Calculated properties

Formula  System  Functional  Remark  Result
removal of OH from gaseous InO(OH) to leave InO  -  r2SCAN-D4//ωB97X-D3(BJ)  not checked against measurements  bond dissociation energy at 0 K 3.02 eV
the aqueous cleavage of the Ge-Si bond of Ge(OH)3-SiH3 (a cluster model of SiGe) by F⁻  3 further explicit waters, etchant at 1 mol/L, associative path  ωB97M-V/C-PCM//B3LYP-D4  this method missed its lab check; ωB97M-V's barriers for Ge and SiGe are far above those from measured etch rates  activation free energy at 25 °C (largest rise from the reactants or any earlier minimum) 125.6 kJ mol⁻¹; log10 k (Eyring, per bond, k in s⁻¹, 25 °C, 1 M etchant) -9.2